Calculations on tetragonal CaC4O4 (#141) with DFT-r2SCAN yield a bulk modulus of 68 GPa. Calculations on La2RuRh3 (P63/mmc) with DFT-r2SCAN yield a colour CIELAB (L*) of 82, a colour CIELAB (a*) of 1, a colour CIELAB (b*) of -1 and a colour CIELAB (C*) of 2.